First-principles data

Compound & Space group & System & Functional & Remark & Calculated band gap [eV] & measured \\
\hline
Heusler Ni$_2$CuSn & - & at 4 GPa & optB88-vdW & - & 0.00 & - \\
CIn$_4$Cl$_6$O & R3m & at 1 GPa & optB88-vdW & - & 1.77 & - \\
VNiAs & Pnma & - & GGA-PBEsol & - & 0.00 & - \\
1T-Nb$_2$CS$_2$ & - & at 1 GPa & HSE06+D3(BJ) & - & 0.00 & Nb2CS2 (MXene) at ambient pressure: band gap 0 eV (a metal, no gap) \\
C24H16S2 & P21/c & at 1.5 GPa & rVV10 & - & 1.58 & - \\
TaCo & Pm$\bar{3}$m & -2% biaxial strain in the (001) plane & GGA-PBEsol & not the ground state & 0.00 & - \\
V$_2$MoTiN$_4$ & P$\bar{6}$m2 & on the lattice of V2MoCrN4 & GGA-PBEsol & - & 0.00 & - \\
Li$_2$SrCrO$_4$ & I$\bar{4}$2m & - & HSE & - & 3.77 & - \\
ferroelectric LiNbO$_3$ & R3c & - & DD-r²SCANH & - & 5.65 & band gap 4.2 eV (trigonal, single crystal) \\
Ni3CuAl2 & P3m1 & -2.4% biaxial strain in the (11-20) plane & HISS & - & 0.00 & - \\
C8H6N2O2Se4 & P-1 & on the lattice of C8H6N2O2S4 & HSE06+D3(BJ) & - & 1.23 & - \\
LaAgTiO$_4$ & P4/nmm & at 9 GPa & HSE & - & 3.29 & - \\
CH$_3$SiNO & Pnma & at 6 GPa & GW (G₀W₀@HSE06) & - & 8.69 & - \\
C6Cl2N2S4 & P21/c & at 8 GPa & PBEsol+D3(BJ) & - & 0.24 & - \\
Sn3PbO8 & Pm & +2% biaxial strain in the (001) plane & WC & - & 0.29 & - \\
ZrSn$_3$Se$_8$ & P$\bar{3}$m1 & - & r²SCAN+D3(BJ) & - & 0.41 & - \\